DFT results

Task: estimate the rVV10 result for Ga$_{2}$Fe$_{2}$S$_{5}$ in P$\bar{3}$m1 (+2.4% strain along [11$\bar{2}$0], no Poisson relaxation) (remark: not the ground state).
Answer: electronic density of states near the Fermi level (within about 0.2 eV) 0.744 states/eV per atom, spin polarisation near the Fermi level -58.65 %, largest local spin magnetic moment μ$_{spin}$ 3.236 μ_B, E$_{strained}$ − E$_{unstrained}$ 2.638 meV per atom and axial stress under uniaxial loading (tensile positive) 1.981 GPa

Task: estimate the GGA-PBEsol result for PdNi$_{2}$Sc$_{9}$ in Immm.
Answer: electronic density of states near the Fermi level (within about 0.4 eV) 1.063 states/eV per atom, Voigt–Reuss–Hill shear modulus 41.64 GPa, E$_{VRH}$ 104.8 GPa, highest Γ-point phonon frequency of the simulation cell 252.4 cm^-1, formation energy referenced to the Immm phases of Sc$_{3}$Ni and Sc$_{3}$Pd 4.341 meV per atom and Poisson's ratio (Voigt–Reuss–Hill average) 0.259

Task: estimate the GGA-PBEsol result for LaRhP in I41md (-2.4% uniaxial strain along [110], other dimensions held).
Answer: electronic density of states near the Fermi level (within about 0.2 eV) 0.534 states/eV per atom, E$_{strained}$ − E$_{unstrained}$ 6.746 meV per atom and axial stress under uniaxial loading (tensile positive) -4.711 GPa

Task: estimate the r2SCAN+D3(BJ)-ATM result for CaAl2Se4 in I422.
Answer: m$_{e}$* 0.41 m_0

Task: estimate the DSH result for Mg$_{2}$SrO$_{3}$ in Immm.
Answer: calculated smallest direct gap 6.492 eV

Q: What does HSE06 give for NbTaHfC$_{2}$ in Imm2 (under biaxial strain of -1% in the (001) plane)?
A: The electronic density of states near the Fermi level (within about 0.2 eV) is 0.219 states/eV per atom, the E$_{strained}$ − E$_{unstrained}$ is 4.885 meV per atom and the half-trace of the in-plane stress tensor (compression negative) is -5.829 GPa.

Task: estimate the HSE06 result for CuSc$_{4}$Mg$_{3}$ in P4/mmm.
Answer: electronic density of states near the Fermi level (within about 0.2 eV) 0.648 states/eV per atom

Q: What does PET-MAD-S 1.6 (machine-learned potential) give for ZrMo2N in P4/nmm?
A: The single-crystal elastic constant C44 is 102.5 GPa, the Poisson's ratio (Voigt–Reuss–Hill average) is 0.266, the polycrystalline longitudinal elastic wave velocity v$_{l}$ is 6.578 km s⁻¹, the transverse acoustic velocity v$_{T}$ in polycrystalline form is 3.715 km s⁻¹ and the elastic-constant Debye temperature T$_{D}$ is 509.3 K.

Q: What does AM05 give for ScLaZnIn in F-43m?
A: The atomic volume is 24.1 Å³ per atom.

Task: estimate the r²SCAN result for NiVTi in I4mm (in the unit cell of TiNbNi).
Answer: average nearest-neighbour interatomic distance 2.585 Å and mean distance between the vanadium site and the 14 closest atoms 2.869 Å

Task: estimate the PBEsol+SOC result for WV$_{4}$Ti in F$\bar{4}$3m.
Answer: electronic density of states near the Fermi level (within about 0.2 eV) 1.495 states/eV per atom

Task: estimate the PET-OMAD-S (machine-learned potential) result for Rb$_{4}$TeSe in P4/mmm.
Answer: lowest zone-center optical phonon frequency (negative if imaginary) 50.59 cm^-1

Q: What does GGA-PBEsol give for HfGe$_{3}$O$_{8}$ in C2/m?
A: The lowest zone-center optical phonon frequency (negative if imaginary) is 67.63 cm^-1, the κ$_{l}$,avg (300 K) is 10.30 W/(m·K) and the average κ$_{L}$ at 300 K (isotopically pure) is 10.46 W/(m·K).

Q: What does r²SCAN give for InYO$_{3}$ in Cm?
A: The m$_{e}$* is 0.35 m_0.

Task: estimate the r²SCAN result for BiCu$_{3}$S$_{2}$Te$_{2}$ in Cmm2.
Answer: electronic density of states near the Fermi level (within about 0.2 eV) 0.357 states/eV per atom

Q: What does GGA-PBEsol give for SnGeSeTe in P4mm (at a pressure of 1.5 GPa) (remark: without LO-TO splitting)?
A: The ω$_{max}$(Γ) is 165 cm^-1.

Q: What does LDA give for AgYSe$_{2}$ in C2/m ((010) plane strained biaxially by +1%, remaining dimensions unchanged)?
A: The calculated smallest direct gap is 1.602 eV.

Q: What does r2SCAN+SOC give for PdIrBaO$_{6}$ in P312 (under biaxial strain of -2.4% in the (0001) plane)?
A: The net spin moment is 0.30 μB/atom.

Q: What does GGA-PBEsol give for BiLaRb$_{2}$Te$_{4}$ in P2/m (remark: doubtful)?
A: The m$_{e}$* is 0.23 m_0.

Task: estimate the GGA-PBEsol result for Cu$_{2}$Rb$_{2}$OSe in Amm2 (remark: doubtful).
Answer: one-third of the trace of the high-frequency dielectric tensor 4.287 and orientationally averaged refractive index in the long-wavelength limit 2.071

Task: estimate the r²SCAN result for InAl2Ga3N6 in P1.
Answer: enthalpy of formation -0.87 eV/atom

Task: estimate the r²SCAN result for TaLi$_{7}$O$_{6}$ in R3 (+2.4% uniaxial deformation along [0001]).
Answer: lowest zone-center optical phonon frequency (negative if imaginary) 189.7 cm^-1, one-third of the trace of the high-frequency dielectric tensor 3.236, orientationally averaged refractive index in the long-wavelength limit 1.799 and double refraction (n$_{e}$ − n$_{o}$) 0.058

Task: estimate the PBE0+SOC result for In$_{3}$PAsSb in C222$_{1}$.
Answer: atomic volume 29.4 Å³ per atom

Task: estimate the HSE06 result for NbTa$_{2}$Cs$_{3}$O$_{9}$ in Cmmm.
Answer: calculated smallest direct gap 2.850 eV